Computed values

Si2GeN4 (P1, triclinic) by PW91 (remark: doubtful: it includes the strain energy of another functional's geometry) -> excess enthalpy over a mechanical mixture of P31c Ge3N4 and P31c Si3N4 6.382 meV per atom